Calculated properties

Formula  Symmetry  Case  Method  Result
SbOI3  C2/m  -  r²SCAN+D3(BJ)  mean distance from the Sb site to its 2 nearest neighbours 1.983 Å
MoTiCN  R3m  on the lattice of TiZrCN  MS-PBEl  density of states within about 0.2 eV of the Fermi level 0.438 states/eV per atom; mean Fermi velocity 4.573 10⁵ m/s
AlGa2B2N5  R3m  -  PET-MAD-S 1.6 (machine-learned potential)  shear modulus (Hill average) 114.6 GPa; Young's modulus (Hill average) 296.4 GPa; elastic constant C11 358.9 GPa; elastic constant C12 203.7 GPa; elastic constant C13 103.9 GPa; elastic constant C33 632.8 GPa
Ta2SrAs2O11  Cm  -  PBEsol  electron effective mass 0.76 electron masses